Q: What does r²SCAN give for CuMgScSe3 (Cmcm)?
A: The conduction-band density-of-states effective mass is 1.3 m₀, the CB effective density of states at 300 K is 3.8e+19 cm^-3, the CB1–CB2 separation is 0.00 eV, the hole effective mass mp* is 0.58 m₀, the m*_DOS,h is 0.98 m₀ and the effective density of states in the valence band at 300 K is 2.4e+19 cm^-3.

Q: What does r2SCAN+rVV10 give for Ca2PI (No. 166)?
A: The conduction-band density-of-states effective mass is 1.1 m₀, the CB effective density of states at 300 K is 3.1e+19 cm^-3, the CB1–CB2 separation is 1.35 eV, the hole effective mass mp* is 1.9 m₀, the m*_DOS,h is 2.8 m₀ and the effective density of states in the valence band at 300 K is 1.2e+20 cm^-3.

Q: What does r2SCAN+U+rVV10 give for Tl2MnCl5 (Cm)?
A: The conduction-band density-of-states effective mass is 3.9 m₀, the CB effective density of states at 300 K is 1.9e+20 cm^-3, the energy separation to the next conduction band of the same spin is 2.99 eV, the separation between Ec↑ and Ec↓ is 2.28 eV, the hole effective mass mp* is 2.5 m₀ and the m*_DOS,h is 1.9 m₀.

Task: estimate the r²SCAN result for Ba8In8O19 (No. 8).
Answer: conduction-band density-of-states effective mass 0.56 m₀, CB effective density of states at 300 K 1e+19 cm^-3, CB1–CB2 separation 0.85 eV, hole effective mass mp* 8.6 m₀, m*_DOS,h 6.9 m₀ and effective density of states in the valence band at 300 K 4.5e+20 cm^-3

Q: What does r2SCAN+rVV10 give for Tl3AsS4 (No. 62)?
A: The conduction-band density-of-states effective mass is 3.1 m₀, the CB effective density of states at 300 K is 1.4e+20 cm^-3, the CB1–CB2 separation is 0.00 eV, the hole effective mass mp* is 0.89 m₀, the m*_DOS,h is 1.8 m₀ and the effective density of states in the valence band at 300 K is 6e+19 cm^-3.

Q: What does r2SCAN+rVV10 give for C18H11F (No. 4)?
A: The conduction-band density-of-states effective mass is 8.4 m₀, the CB effective density of states at 300 K is 6.1e+20 cm^-3, the CB1–CB2 separation is 0.00 eV, the hole effective mass mp* is 7.1 m₀, the m*_DOS,h is 10 m₀ and the effective density of states in the valence band at 300 K is 7.9e+20 cm^-3.

Q: What does r2SCAN+U give for KVO(PO4) (No. 19)?
A: The conduction-band density-of-states effective mass is 11 m₀, the CB effective density of states at 300 K is 9.5e+20 cm^-3, the energy separation to the next conduction band of the same spin is 0.00 eV, the separation between Ec↑ and Ec↓ is 0.66 eV, the hole effective mass mp* is 31 m₀ and the m*_DOS,h is 13 m₀.

Task: estimate the r2SCAN+U result for Cs3Rb3ZnCoO5 (No. 8).
Answer: conduction-band density-of-states effective mass 0.26 m₀, CB effective density of states at 300 K 3.4e+18 cm^-3, energy separation to the next conduction band of the same spin 1.56 eV, separation between Ec↑ and Ec↓ 0.17 eV, hole effective mass mp* 38 m₀ and m*_DOS,h 8.5 m₀

Q: What does r2SCAN+U give for VP3O9 (P212121)?
A: The conduction-band density-of-states effective mass is 12 m₀, the CB effective density of states at 300 K is 1e+21 cm^-3, the energy separation to the next conduction band of the same spin is 0.00 eV, the separation between Ec↑ and Ec↓ is 1.28 eV, the hole effective mass mp* is 45 m₀ and the m*_DOS,h is 13 m₀.

Task: estimate the r2SCAN+rVV10 result for LaUO2I2 (No. 99).
Answer: conduction-band density-of-states effective mass 1.6 m₀, CB effective density of states at 300 K 5e+19 cm^-3, energy separation to the next conduction band of the same spin 0.14 eV, hole effective mass mp* 18 m₀, m*_DOS,h 9.0 m₀ and effective density of states in the valence band at 300 K 6.8e+20 cm^-3

Task: estimate the r²SCAN result for Sr2ZnUS5 (Cmc21).
Answer: conduction-band density-of-states effective mass 9.0 m₀, CB effective density of states at 300 K 6.8e+20 cm^-3, energy separation to the next conduction band of the same spin 0.00 eV, hole effective mass mp* 1.7 m₀, m*_DOS,h 2.4 m₀ and effective density of states in the valence band at 300 K 9.5e+19 cm^-3

Q: What does r²SCAN give for Sc4Zr3O12 (P1)?
A: The conduction-band density-of-states effective mass is 4.9 m₀, the CB effective density of states at 300 K is 2.8e+20 cm^-3, the CB1–CB2 separation is 0.03 eV, the hole effective mass mp* is 5.7 m₀, the m*_DOS,h is 9.0 m₀ and the effective density of states in the valence band at 300 K is 6.8e+20 cm^-3.

Q: What does r²SCAN give for LiGaW2O8 (No. 13)?
A: The conduction-band density-of-states effective mass is 5.6 m₀, the CB effective density of states at 300 K is 3.4e+20 cm^-3, the CB1–CB2 separation is 0.11 eV, the hole effective mass mp* is 5.2 m₀, the m*_DOS,h is 11 m₀ and the effective density of states in the valence band at 300 K is 8.9e+20 cm^-3.

Q: What does r2SCAN+U give for K2Fe(CO3)(PO4) (P21/m)?
A: The conduction-band density-of-states effective mass is 21 m₀, the CB effective density of states at 300 K is 2.5e+21 cm^-3, the energy separation to the next conduction band of the same spin is 0.03 eV, the m*_DOS,h is 23 m₀, the effective density of states in the valence band at 300 K is 2.8e+21 cm^-3 and the valence-band separation Ev1 − Ev2 within the VBM spin channel is 0.00 eV.

Q: What does r2SCAN+rVV10 give for Cs2KDyCl6 (Fm-3m)?
A: The conduction-band density-of-states effective mass is 3.6 m₀, the CB effective density of states at 300 K is 1.7e+20 cm^-3, the CB1–CB2 separation is 0.00 eV, the hole effective mass mp* is 3.1 m₀, the m*_DOS,h is 11 m₀ and the effective density of states in the valence band at 300 K is 8.6e+20 cm^-3.

Q: What does r2SCAN+U give for AgNi(CO3)2 (No. 15)?
A: The conduction-band density-of-states effective mass is 11 m₀, the CB effective density of states at 300 K is 9.6e+20 cm^-3, the energy separation to the next conduction band of the same spin is 0.00 eV, the hole effective mass mp* is 4.1 m₀, the m*_DOS,h is 3.9 m₀ and the effective density of states in the valence band at 300 K is 1.9e+20 cm^-3.

Q: What does r2SCAN+rVV10 give for K2TlTaTe4 (No. 82)?
A: The conduction-band density-of-states effective mass is 1.3 m₀, the CB effective density of states at 300 K is 3.8e+19 cm^-3, the CB1–CB2 separation is 0.63 eV, the hole effective mass mp* is 3.3 m₀, the m*_DOS,h is 6.3 m₀ and the effective density of states in the valence band at 300 K is 4e+20 cm^-3.

Task: estimate the r2SCAN+rVV10 result for C14H10ClNO2 (P-1).
Answer: conduction-band density-of-states effective mass 6.4 m₀, CB effective density of states at 300 K 4e+20 cm^-3, CB1–CB2 separation 0.04 eV, hole effective mass mp* 11 m₀, m*_DOS,h 9.6 m₀ and effective density of states in the valence band at 300 K 7.5e+20 cm^-3

Task: estimate the r²SCAN result for CuAuSe2S2 (No. 11).
Answer: conduction-band density-of-states effective mass 0.73 m₀, CB effective density of states at 300 K 1.6e+19 cm^-3, CB1–CB2 separation 0.79 eV, hole effective mass mp* 0.70 m₀, m*_DOS,h 1.0 m₀ and effective density of states in the valence band at 300 K 2.6e+19 cm^-3

Task: estimate the r²SCAN result for Zn3N2 (No. 206).
Answer: conduction-band density-of-states effective mass 0.027 m₀, CB effective density of states at 300 K 1.1e+17 cm^-3, CB1–CB2 separation 2.30 eV, hole effective mass mp* 1.1 m₀, m*_DOS,h 3.0 m₀ and effective density of states in the valence band at 300 K 1.3e+20 cm^-3

Q: What does r²SCAN give for Ag2CrV2S6 (No. 12)?
A: The conduction-band density-of-states effective mass is 3.9 m₀, the CB effective density of states at 300 K is 1.9e+20 cm^-3, the energy separation to the next conduction band of the same spin is 0.06 eV, the hole effective mass mp* is 2.1 m₀, the m*_DOS,h is 3.8 m₀ and the effective density of states in the valence band at 300 K is 1.9e+20 cm^-3.

Q: What does r²SCAN give for Cd4ZnO5 (No. 160)?
A: The conduction-band density-of-states effective mass is 0.059 m₀, the CB effective density of states at 300 K is 3.6e+17 cm^-3, the CB1–CB2 separation is 1.57 eV, the hole effective mass mp* is 2.4 m₀, the m*_DOS,h is 3.7 m₀ and the effective density of states in the valence band at 300 K is 1.8e+20 cm^-3.

Task: estimate the r2SCAN+rVV10 result for RbAgZrBr6 (P-31c).
Answer: conduction-band density-of-states effective mass 2.7 m₀, CB effective density of states at 300 K 1.1e+20 cm^-3, CB1–CB2 separation 0.00 eV, hole effective mass mp* 9.8 m₀, m*_DOS,h 16 m₀ and effective density of states in the valence band at 300 K 1.6e+21 cm^-3

Task: estimate the r²SCAN result for Bi6O5F8 (No. 1).
Answer: conduction-band density-of-states effective mass 0.77 m₀, CB effective density of states at 300 K 1.7e+19 cm^-3, CB1–CB2 separation 0.69 eV, hole effective mass mp* 14 m₀, m*_DOS,h 12 m₀ and effective density of states in the valence band at 300 K 1e+21 cm^-3

Task: estimate the r2SCAN+rVV10 result for Rb3USb3Se8 (No. 166).
Answer: conduction-band density-of-states effective mass 16 m₀, CB effective density of states at 300 K 1.6e+21 cm^-3, energy separation to the next conduction band of the same spin 0.03 eV, hole effective mass mp* 3.0 m₀, m*_DOS,h 3.6 m₀ and effective density of states in the valence band at 300 K 1.7e+20 cm^-3

Q: What does r²SCAN give for K2RhH2F8 (No. 14)?
A: The conduction-band density-of-states effective mass is 17 m₀, the CB effective density of states at 300 K is 1.8e+21 cm^-3, the energy separation to the next conduction band of the same spin is 0.00 eV, the separation between Ec↑ and Ec↓ is 1.90 eV, the hole effective mass mp* is 36 m₀ and the m*_DOS,h is 11 m₀.

Task: estimate the r²SCAN result for Na2PtC2 (P-3m1).
Answer: conduction-band density-of-states effective mass 0.48 m₀, CB effective density of states at 300 K 8.3e+18 cm^-3, CB1–CB2 separation 2.01 eV, hole effective mass mp* 0.53 m₀, m*_DOS,h 3.8 m₀ and effective density of states in the valence band at 300 K 1.9e+20 cm^-3

Q: What does r²SCAN give for Cu2TeSe3 (No. 9)?
A: The conduction-band density-of-states effective mass is 0.88 m₀, the CB effective density of states at 300 K is 2.1e+19 cm^-3, the CB1–CB2 separation is 0.34 eV, the hole effective mass mp* is 1.1 m₀, the m*_DOS,h is 2.5 m₀ and the effective density of states in the valence band at 300 K is 9.8e+19 cm^-3.

Q: What does r2SCAN+U give for Co15O28 (No. 2)?
A: The conduction-band density-of-states effective mass is 9.2 m₀, the CB effective density of states at 300 K is 7e+20 cm^-3, the energy separation to the next conduction band of the same spin is 0.00 eV, the hole effective mass mp* is 45 m₀, the m*_DOS,h is 20 m₀ and the effective density of states in the valence band at 300 K is 2.2e+21 cm^-3.

Task: estimate the r2SCAN+rVV10 result for Ba7Fe6S14 (C2/c).
Answer: conduction-band density-of-states effective mass 7.0 m₀, CB effective density of states at 300 K 4.6e+20 cm^-3, energy separation to the next conduction band of the same spin 0.02 eV, m*_DOS,h 11 m₀, effective density of states in the valence band at 300 K 8.7e+20 cm^-3 and valence-band separation Ev1 − Ev2 within the VBM spin channel 0.01 eV

Q: What does r2SCAN+U+rVV10 give for Cs2TiI5 (I4mm)?
A: The conduction-band density-of-states effective mass is 12 m₀, the CB effective density of states at 300 K is 1e+21 cm^-3, the energy separation to the next conduction band of the same spin is 0.00 eV, the hole effective mass mp* is 5.3 m₀, the m*_DOS,h is 5.1 m₀ and the effective density of states in the valence band at 300 K is 2.9e+20 cm^-3.

Task: estimate the r²SCAN result for ErLuAg2O4 (No. 164).
Answer: conduction-band density-of-states effective mass 0.61 m₀, CB effective density of states at 300 K 1.2e+19 cm^-3, CB1–CB2 separation 1.18 eV, hole effective mass mp* 2.4 m₀, m*_DOS,h 8.9 m₀ and effective density of states in the valence band at 300 K 6.7e+20 cm^-3